DFT results

Task: estimate the DFT-r2SCAN result for the magnesium cadmium niobium sulfide MgCdNb₂S₇ (C2, #5) (remark: doubtful: the cell and its end members may not have kept one structure).
Answer: alloy formation enthalpy from the C2/m parent compounds Mg₂Nb₂S₇ and Cd₂Nb₂S₇ 3.590 meV per atom